Simulation summary

bare (0001)-oriented ruthenium surface, surface Ru atom (bonded to 9 Ru, and to 2 C of the adsorbate; 0.1 Å above the adsorbate-free surface's top heavy atom; one of 2 alike) beside reacted Pt(MeCp)Me3 (split into C2H6Pt (on Ru), C6H7 (on Ru) and CH3 (on Ru)), 0.99 nm⁻² coverage | r2SCAN ΔSCF on r2SCAN+rVV10 geometries (remark: its lab check passed, but had no case like this; other products may be lower) | binding energy of the Ru 3d5/2 photoemission line (zero at the Fermi level, calibrated using one measured line): 279.68 eV | Ru 3d5/2 BE shift from the substrate signal: -0.32 eV | Ru 3d5/2 CLS in the initial-state approximation, relative to the substrate peak: -0.32 eV | final-state (screening) contribution to the Ru 3d5/2 binding energy shift from the substrate line: 0.00 eV
clean (110)-oriented RuAl surface, surface Ru atom (bonded to 6 Al and 4 Ru, and to Mo of the adsorbate; 0.3 Å below the adsorbate-free surface's top heavy atom) beside intact adsorbed MoF6, 1.00 nm⁻² coverage | PBEsol ΔSCF on r2SCAN+rVV10 geometries (remark: its lab check passed, but had no case like this; partly dissociated, with a bond stretched by over 18%; its calibration, in a metal, may not carry over; at best metastable, as a reacted form is lower) | binding energy of the Ru 3d5/2 photoemission line (zero at the Fermi level, calibrated using one measured line): 279.20 eV